DFT results

In experiments on SiC (hexagonal, P63mc), the mean surface energy is 3 J/m². Within DFT-LDA, the (11-20) surface of SiC in R-3m (7.7 Å film) is found to have a surface energy γ of 2.8 J/m². Within PBEsol+D3(BJ), the (11-20) surface of α-NaAlO2 in R-3m (8.6 Å film) (remark: doubtful: it includes the strain energy of another functional's geometry) is found to have a surface energy γ of 2.2 J/m². A (11-20)-oriented surface of ordered Cd0.5Zn0.5Te in R3m, No. 160 (4.5 Å film) was studied in DFT (PBE), where its surface energy γ equals 0.2 J/m². Within rev-vdW-DF2, the (110) surface of WGeSi in I4mm (4.6 Å film) (remark: doubtful: it includes the strain energy of another functional's geometry) is found to have a surface energy γ of 2.1 J/m². A (110)-oriented surface of cobalt ditelluride in Pa-3, No. 205 (4.4 Å film) was studied in DFT-LDA (remark: doubtful: it includes the strain energy of another functional's geometry), where its surface energy γ equals 0.9 J/m². A (110)-oriented surface of zinc-blende boron nitride (12.7 Å film) was studied in rSCAN (remark: doubtful: it includes the strain energy of another functional's geometry), where its surface energy γ equals 3.0 J/m². The (001) surface of Ni2GeSi in P21/m (17.3 Å film) was studied in DFT-LDA (remark: doubtful: it includes the strain energy of another functional's geometry), where its surface energy γ equals 1.7 J/m². A (110)-oriented surface of Fe2PtCo in Pmmm, No. 47 (4.2 Å film) was studied in rSCAN (remark: doubtful: it includes the strain energy of another functional's geometry), where its surface energy γ equals 1.8 J/m². Within DFT (PBE), a (11-20)-oriented surface of θ-tantalum nitride in P-6m2, No. 187 (8.9 Å film) is found to have a surface energy γ of 3.1 J/m². A (001)-oriented surface of CaMgO4 in P21/c, No. 14 (10.3 Å film) was studied in DFT (PBEsol), where its surface energy γ equals 0.7 J/m². A (111)-oriented surface of NaTl-type LiZn in Fd-3m, No. 227 (7.0 Å film) was studied in DFT (PBE), where its surface energy γ equals 0.9 J/m². A (11-20)-oriented surface of ScGaO3 in R3c, No. 161 (5.2 Å film) was studied in DFT (PBEsol), where its surface energy γ equals 1.3 J/m². A (010)-oriented surface of Ga4AlAs4Sb in Cm, No. 8 (6.1 Å film) was studied in DFT (PBEsol), where its surface energy γ equals 0.7 J/m². A (100)-oriented surface of CaCdF4 in Pmmn, No. 59 (7.8 Å film) was studied in PET-MAD-S 1.6 (machine-learned potential), where its surface energy γ equals 0.7 J/m². A (11-20)-oriented surface of ThAg2 in P6/mmm, No. 191 (9.6 Å film) was studied in DFT (r2SCAN), where its surface energy γ equals 1.4 J/m². Within MEAM (force field), a (110)-oriented surface of rock-salt titanium nitride (10.5 Å film) is found to have a surface energy γ of 2.5 J/m².